Calculated properties

With r²SCAN, we obtain for AlZnIr₂Co₂Hf₂ (P4̄m2) an abs(CQ) for Ir of 27.9 MHz and a highest ν_NQR(Ir) of 15.5 MHz.
With r²SCAN, we obtain for Pt₂NbTi (Cmmm) a Pt-site Vzz of -10.5 ×10²¹ V/m² and a ηQ(Pt) of 0.05.